First-principles data

[PBEsol ΔSCF on HSE06 geometries] pseudomorphic Al0.25Ga0.75N on GaN(0001), Ga atom (bonded to 3 N at 1.96 to 2.00 Å; 1.9 Å from the defect's centre; 0.9 Å into the Al0.25Ga0.75N from the interface at the N face (000-1) of GaN) at an N vacancy (charge 0; spin moment 1 μB; 1.6 Å into the Al0.25Ga0.75N from the interface at the N face (000-1) of GaN) in a stack (remark: atoms' shifts narrowly missed their lab check; one small model of the interface; the alloy is an ordered stand-in): Ga 2p binding-energy shift excluding final-state screening, vs. the same atom with no defect = 0.29 eV, core-hole screening contribution to the Ga 2p shift with respect to the same atom in the absence of the defect = -0.59 eV